Computed values

PBEsol + spin-orbit coupling run on NiAs-type NiBi (P63/mmc) finished: room-temperature resistivity = 13.0 uOhm cm
DFT (PBEsol) run on Co8Ir (I4/mmm, #139) finished: room-temperature resistivity = 8.4 uOhm cm
DFT (PBEsol) run on Co3Ru (P-6m2, #187) finished: room-temperature resistivity = 16.0 uOhm cm
r2SCAN meta-GGA run on YNi12B6 (R-3m, #166) finished: room-temperature resistivity = 24.0 uOhm cm
r2SCAN meta-GGA run on La2YO3 (P-3m1, #164) finished: room-temperature resistivity = 50.0 uOhm cm
r2SCAN meta-GGA run on CsCl-type TmCd finished: room-temperature resistivity = 21.0 uOhm cm
r2SCAN meta-GGA run on ScZr3N4 (Pm-3m, #221) finished: room-temperature resistivity = 13.0 uOhm cm
r2SCAN meta-GGA run on SmCuCd (P-62m, #189) finished: room-temperature resistivity = 39.0 uOhm cm